Calculated properties

Task: estimate the MACE-MPA-0 (machine-learned potential) result for a neutral Fe-on-Pd antisite in PdFeCl4 (I-4) (24-atom cell, from the pure elements).
Answer: formation energy -0.16 eV

Task: estimate the PET-MAD-S 1.6 (machine-learned potential) result for a neutral Pd vacancy (site 3 of 4) in Pd5Bi2 (P-1) (28-atom cell, Bi-rich).
Answer: formation energy 0.05 eV

Q: What does TM give for neutral Ge on the P site (Ge_{P}) in Ge1 Na1 P1 (#186) (24 atoms per supercell, pure elements as reference) (remark: doubtful: it includes the strain energy of another functional's geometry)?
A: The formation energy is 1.14 eV.

Task: estimate the DFT-PBEsol result for a neutral S vacancy (site 3 of 3) in BeY3CrS7 (P63) (24-atom cell, from the pure elements) (remark: not the ground state; doubtful).
Answer: formation energy 2.97 eV